Calculated properties

crystal; symmetry; theory; refractive index at 589 nm with excitons
ordered Ba0.5Ca0.5S; P63/mmc; HSE06+BSE; 2.423